Q: What does LDA give for ZrZnAlIn in Pmmm (remark: doubtful: it includes the strain energy of another functional's geometry)?
A: The enthalpy of mixing ΔH_mix from the P4/mmm end members ZrZnAl2 and ZrZnIn2 is 18.26 meV/atom.